Computed values

* V₂W [I4/mmm], (102) surface: DFT (r2SCAN) surface energy per unit area 3.08 J m-2